Calculated properties

Calculations on the (010) surface of Cs2PbSn2Te4 (C2/m) (8.8 Å film) with r2SCAN+rVV10 yield a surface energy γ of 0.4 J/m2.
With r2SCAN+SOC, we obtain for MgPtIn (I4mm) a DOS within ~0.2 eV of E_F of 0.285 states/eV per atom and an average band velocity magnitude at E_F of 8.683 10⁵ m/s.